r2SCAN meta-GGA predicts that monoclinic CaAuInGa (C2/m, No. 12) (remark: metallic, and in good metals electrons carry most of the heat) has a K/μ of 1.73, a longitudinal elastic wave velocity (v_l) of 3.86 km s⁻¹, a S-wave velocity V_S of 2.21 km s⁻¹, a mean sound velocity v_m of 2.45 km s⁻¹, a characteristic Debye temperature Θ of 262 K and a minimum lattice thermal conductivity κ_min of 0.59 W/m-K.